{"compound": "AgIn", "space_group": "P4/mmm", "system": "+3% biaxial strain in the (110) plane", "method": "DFT (PBEsol)", "volume [Å³/atom]": 20.2}